Crystal, Symmetry, System, experiment, Method, Remark, Result
Fe2CoPd, P4/mmm, "(110) surface, 7.8 Å film", -, PBE, -, mean nearest-neighbour distance 2.460 Å; film thickness (nucleus to nucleus) 5.904 Å; shortest nearest-neighbor distance 2.378 Å
α-cristobalite GeO2, P41212, "(001) surface, 10.8 Å film", -, r2SCAN, -, specific surface energy 1.68 J/m2
AlGaAs2, Cm, "Hg_Ga (site 3 of 3), 1 in 9", -, PBEsol, doubtful, net spin magnetization integrated over the cell 0.210 μ_B; maximum site-projected spin moment 0.021 μ_B
HfC, -, "(110) film, about 14 Å thick, with Zr for the outermost Hf", -, LDA, doubtful, average DOS within approximately ±0.2 eV of the Fermi level 0.315 states/eV per atom
Hf2CSi, Pmn21, "(100) surface, 9.6 Å film", -, PBE, -, E_vac − EF 3.81 eV
CdHgTe2, -, "(11-20) slab, about 9 Å thick ({110} on the underlying cubic axes), with Se for the outermost Te", -, PBEsol, -, mean nearest-neighbour distance 2.665 Å; thickness t measured between outermost atomic centres 6.926 Å; nearest-neighbour separation between a substitutional atom and the host film 2.612 Å
Ru2GeSi, P4/mmm, "(110) surface, 4.2 Å film", -, r2SCAN, -, average DOS within approximately ±0.2 eV of the Fermi level 0.709 states/eV per atom
rock-salt LaSe, -, "P_Se, 1 in 16", -, PBE, -, average DOS within approximately ±0.4 eV of the Fermi level 0.607 states/eV per atom
SnSi3, R3m, "P_Si (next to 4 Si), 1 in 21", -, LDA, doubtful, net spin magnetization integrated over the cell 0.001 μ_B; maximum site-projected spin moment 0.000 μ_B
eta2-AlCu, C2/m, "(100) surface, 10.9 Å film", -, PBE, -, mean nearest-neighbour distance 2.465 Å; film thickness (nucleus to nucleus) 9.699 Å; shortest nearest-neighbor distance 2.344 Å
TiNbB2, Amm2, "H_i (q = 0), 28-atom cell, from the pure elements", -, PET-OMat-S (machine-learned potential), -, E_f 0.03 eV
W3Ge2Si4, Fmm2, "Ge_W (q = 0) (next to 2 Ge and 8 Si), 27-atom cell, from the pure elements", -, PET-OMAD-S (machine-learned potential), -, E_f 4.08 eV
alpha-Ga2O3, R-3c, -, "Ga2O3 (C2/m): Debye temperature 738 K; Ga2O3 (β, C2/m): Poisson's ratio 0.295 (Voigt average from measured single-crystal stiffnesses)", PBE, -, C44 70.95 GPa; Poisson's ratio (Voigt–Reuss–Hill average) 0.310; polycrystalline longitudinal sound velocity 7.137 km s⁻¹; polycrystalline shear wave velocity 3.744 km s⁻¹; Debye temperature derived from elastic moduli 577.5 K
SnGe, Fmmm, "(100) surface, 11.0 Å film", -, LDA, -, E_vac − EF 4.37 eV
B2NP, P3m1, "(11-20) surface, 8.6 Å film", -, PBEsol, -, mean nearest-neighbour distance 1.626 Å; film thickness (nucleus to nucleus) 8.030 Å; shortest nearest-neighbor distance 1.446 Å
PdNiSi2, Pmn21, "(010) surface, 16.1 Å film", -, PET-OMAD-S (machine-learned potential), -, specific surface energy 1.77 J/m2